Computed values

Formula; Space group; System; Theory; Average outward displacement of the defect's nearest neighbors [angstrom]; Maximum host-atom displacement [angstrom]
rhombohedral ordered Hf₀.₅Ti₀.₅N; R3m; neutral antisite Hf on the Ti sublattice (Hf_Ti), 28-atom supercell; r2SCAN meta-GGA; 0.080; 0.081
tetragonal ordered Cd₀.₈Zn₀.₂Te; I-4; neutral antisite Zn on the Cd sublattice (Zn_Cd), 30-atom supercell; GGA-PBEsol; -0.146; 0.151
monoclinic Ga1 La3 O1; C2/m; neutral vacant O site (Va_O), 30-atom supercell; r2SCAN meta-GGA; 0.086; 0.137
tetragonal Al2 Ir1 Ru3 Ti2; P4/mmm; neutral antisite Ti on the Ru sublattice (Ti_Ru) (next to 8 Ti), 32-atom supercell; r2SCAN meta-GGA; 0.050; 0.051